Within r²SCAN+rVV10, Mo2Te3Se (space group P6_3/mmc, #194) is found to have an incompressibility of 41 GPa.